Simulation summary

compound  system  theory  remark  transition-state energy referenced to the reactants at infinite separation [eV]
Mo native oxide, modeled as a-MoO3 with 4.1 OH/nm²  reaction O-H* + Ru(dmbd)(CO)3 → O-Ru(CO)3(dmbd·H)* (Ru(dmbd)(CO)3 = tricarbonyl(2,3-dimethylbutadiene)ruthenium), 1.46 nm² periodic slab model  optB88-vdW//r2SCAN+rVV10  r2SCAN+rVV10 missed its lab check on barriers; a lower path may exist; a structure isn't fully relaxed; one patch of a glass that a learned potential made; the path was followed in a higher electronic state  -0.29